Compound & Space group & Functional & Bulk modulus [GPa] \\
\hline
Al2STe & P4/mmm & PBEsol & 67 \\
MgHgZnCdS4 & Cm & PBEsol & 63 \\
Pb2Sn4ZnHgSe8 & C2/m & PET-OMat-S (machine-learned potential) & 48 \\
CS2SeY4 & P2/m & HSE06 & 97 \\
Cr5Ge2Mn3Si2W4 & Fmm2 & MACE-MPA-0 (machine-learned potential) & 168 \\
Cu5Mg & C2/m & PET-OMAD-S (machine-learned potential) & 117 \\
Cl6CsSnY & P312 & PBEsol & 13 \\
La2AgSi3 & P-6m2 & PBEsol & 86 \\